DFT results

MACE-MPA-0 (machine-learned potential) predicts that InAlN2 (P3m1, #156) has a formation energy of -0.61 eV per atom.

PBE+D3 gives Mg2CdZnO4 (I4/mmm, #139) (remark: doubtful: it includes the strain energy of another functional's geometry) a formation energy of -1.80 eV per atom.

r²SCAN+rVV10 gives Sr2NbSnO6 (I4/m, #87) (remark: doubtful: it includes the strain energy of another functional's geometry) a formation energy of -2.82 eV per atom.

MACE-MPA-0+D3(BJ) (machine-learned potential) gives GaAl2N3 (P63mc) a formation energy of -1.24 eV per atom.

LDA predicts that SiC11 (P-6m2) (remark: doubtful: it includes the strain energy of another functional's geometry) has a formation energy of 0.64 eV per atom.

PBEsol predicts that ScRuAl2O6 (R3) has a formation energy of -2.61 eV per atom.

PBE predicts that RbCaCo4P4 (P4/mmm, #123) has a formation energy of -0.71 eV per atom.

PBEsol gives Hf3ZrO8 (P-4m2, #115) a formation energy of -3.62 eV per atom.

PW91 gives ScInO3 (Cm) (remark: doubtful: it includes the strain energy of another functional's geometry) a formation energy of -2.51 eV per atom.

PET-OMat-S (machine-learned potential) gives NiRuAl6 (P-6m2, #187) a formation energy of -0.43 eV per atom.

PET-OMAD-S (machine-learned potential) predicts that Cd7SeTe6 (R-3m, #166) has a formation energy of -0.29 eV per atom.

PBE gives BaCaNb2O6 (P4/mmm, #123) a formation energy of -2.83 eV per atom.

MACE-MPA-0 (machine-learned potential) gives SnGe7Pb4 (Cm, #8) a formation energy of 0.19 eV per atom.

PBE predicts that ScBi2FeO6 (R3, #146) has a formation energy of -1.77 eV per atom.

PBEsol gives α-quartz BeF2 (P3121, #152) (remark: doubtful: it includes the strain energy of another functional's geometry) a formation energy of -3.26 eV per atom. Measurements on it find a formation enthalpy of -1026.8 kJ/mol (quartz type, 298 K).

PET-OMAD-S (machine-learned potential) predicts that GeSi3C3Sn (P3m1, #156) has a formation energy of 0.34 eV per atom.